Calculated properties

1. 3R-Ta2CS2 (space group #166), ε_biax = +2% in the (0001) plane: r²SCAN+D3(BJ) volume per atom 16.2 Å3/atom
2. Ti3S4SeTe (space group P3m1): HSE06+D3(BJ) theoretical band gap 0.00 eV
3. PuIr3B2 (space group #191), ε_biax = +1.6% in the (0001) plane: HSE12s theoretical band gap 0.00 eV
4. YLuAl2O6 (space group P-3m1), +2% uniaxial strain along [1-100]: r2SCAN electron effective mass m* 0.39 mₑ
5. AlPS2Se2 (space group P1): PBEsol volume per atom 23.8 Å3/atom
6. Ba2AgAu4Sb3 (space group #115), +1.5% strain applied along the [110] axis: PBEsol volume per atom 25.2 Å3/atom
7. GeSiC (space group #164), ε_biax = -2.4% in the (0001) plane: GFN1-xTB (tight binding) volume per atom 15.5 Å3/atom
8. In4Al3P4As3 (space group #160), pressurized to 1 GPa: r2SCAN electron effective mass m* 0.11 mₑ